Calculated properties

[HSE06] triclinic V₂Mo₂O₁₁ (P1̄): theoretical min. direct gap = 2.72 eV
[HSE06] magnetoplumbite-type strontium dodecaaluminate: theoretical min. direct gap = 6.55 eV; vs experiment: band gap 7.6 eV (magnetoplumbite, approximate)
[HSE06] monoclinic Sr₂CeOsO₆ (P2₁/c): theoretical min. direct gap = 1.36 eV
[HSE06] orthorhombic CsYMgSe₃ (Cmcm): theoretical min. direct gap = 3.39 eV, theoretical band gap including spin-orbit coupling = 3.19 eV
[r²SCAN] tetragonal KAlSe₂ (I4/mcm): theoretical min. direct gap = 3.66 eV
[HSE06] monoclinic MgNiO₃ (C2/m): theoretical min. direct gap = 3.15 eV
[r2SCANh] orthorhombic SrAgAsO₄ (Cmcm): theoretical min. direct gap = 3.77 eV, theoretical band gap including spin-orbit coupling = 2.83 eV, mass per unit volume = 5.25 g cm⁻³, decomposition energy ΔE_d (compound minus competing phases) = 32 meV per atom
[HSEsol] monoclinic La₃AgO₆ (P2/m): theoretical min. direct gap = 2.78 eV, theoretical band gap including spin-orbit coupling = 2.63 eV, mass per unit volume = 6.89 g cm⁻³, decomposition energy ΔE_d (compound minus competing phases) = 19 meV per atom
[HSE06] orthorhombic Rb₂CuNbTe₄ (Fddd): theoretical min. direct gap = 1.59 eV, theoretical band gap including spin-orbit coupling = 1.19 eV
[HSE06] triclinic RbNaLi₆Si₈O₂₀ (P1): theoretical min. direct gap = 5.87 eV
[HSE06] triclinic Ag₁₅Sn₇TcBSe₈S₁₆ (P1): theoretical min. direct gap = 1.05 eV
[HSE06] HgSb2O6 (P-31m): theoretical min. direct gap = 2.97 eV, theoretical band gap including spin-orbit coupling = 2.10 eV
[r²SCAN] rhombohedral Cu₂Ge₂Te₃ (R3̄m): theoretical min. direct gap = 0.70 eV
[HSE06] hexagonal Rb(HNO₃)₃(NO₃) (P6₃): theoretical min. direct gap = 5.44 eV, theoretical band gap including spin-orbit coupling = 5.44 eV
[HSE06] orthorhombic Ag₂MnSiO₄ (Pmn2₁): theoretical min. direct gap = 1.95 eV, theoretical band gap including spin-orbit coupling = 1.66 eV
[PBE0] monoclinic NaMn₂FeO₆ (C2/m): theoretical min. direct gap = 4.70 eV, mass per unit volume = 3.85 g cm⁻³
[HSE06] monoclinic SrCaZn₂O₄ (P2₁/m): theoretical min. direct gap = 3.90 eV, theoretical band gap including spin-orbit coupling = 3.90 eV
[HSE06+D3] In(NO3)(OH)F (C2/m): theoretical min. direct gap = 5.18 eV, theoretical band gap including spin-orbit coupling = 5.18 eV, mass per unit volume = 3.23 g cm⁻³, decomposition energy ΔE_d (compound minus competing phases) = 20 meV per atom
[HSEsol] Mg8InTe6Se3 (P1): theoretical min. direct gap = 1.38 eV, theoretical band gap including spin-orbit coupling = 1.11 eV, decomposition energy ΔE_d (compound minus competing phases) = 69 meV per atom
[PBE0] monoclinic SrSi₄O₉ (P2₁): theoretical min. direct gap = 7.43 eV, mass per unit volume = 2.86 g cm⁻³, decomposition energy ΔE_d (compound minus competing phases) = 38 meV per atom
[HSE06] monoclinic MoTe₃O₁₂ (P2₁): theoretical min. direct gap = 3.24 eV, theoretical band gap including spin-orbit coupling = 3.17 eV
[HSE06] Tl2W2O7 (P21/c): theoretical min. direct gap = 3.23 eV, theoretical band gap including spin-orbit coupling = 2.96 eV
[HSE06] monoclinic Pb₂Hf₃O₈ (C2/m): theoretical min. direct gap = 4.72 eV
[HSE06] orthorhombic LuO(OH) (lutetium oxide hydroxide) (Pnma): theoretical min. direct gap = 6.13 eV
[HSE06] Ca5MgSnO8 (Immm): theoretical min. direct gap = 4.96 eV, mass per unit volume = 3.79 g cm⁻³, decomposition energy ΔE_d (compound minus competing phases) = 57 meV per atom
[HSE06] cubic HgFe₂O₄ (mercury ferrite) (Fd3̄m): theoretical min. direct gap = 2.44 eV, theoretical band gap including spin-orbit coupling = 2.43 eV
[HSE06] tetragonal SrZn₂Ga₂N₄ (P4/m): theoretical min. direct gap = 2.30 eV, theoretical band gap including spin-orbit coupling = 2.30 eV
[HSE06] monoclinic Be₂GeSiBN₅ (C2): theoretical min. direct gap = 4.71 eV, theoretical band gap including spin-orbit coupling = 4.59 eV
[HSE06+D3] monoclinic In₃P₃Se₄S₈ (C2): theoretical min. direct gap = 3.20 eV
[HSE06] K2C2O4·H2O (C2/c): theoretical min. direct gap = 5.36 eV
[r²SCAN] tetragonal Sc₂IF₅ (P4/mmm): theoretical min. direct gap = 2.42 eV
[r2SCAN+U] orthorhombic Bi₂Mg₆O₉ (Aem2): theoretical min. direct gap = 1.64 eV